First-principles data

According to one-shot HSE06 on r²SCAN+rVV10 orbitals and geometries, a t-HfO<sub>2</sub> (101) slab in vacuum (P42/nmc, 6 cation layers) (Miller indices based on a 3.6 × 3.6 × 5.2 Å unit cell, unpassivated, 2 Lu_Hf + 1 V_O per 45 Å² cell, Lu in the surface cation layer) (remark: the same calculation in r2SCAN+rVV10 missed its lab check; the doped film is only metastable; includes the doped film's leaving its phase with the dopants in the middle) has a segregation energy from the film's middle (negative if favorable) of 0.01 eV per Lu.